When Sn$_2$Ga$_3$Ba in P-3m1 is calculated with WC (remark: doubtful: it includes the strain energy of another functional's geometry), the energy of mixing from BaSn5 and BaGa5 in the P6/mmm structure is 7.234 meV/atom.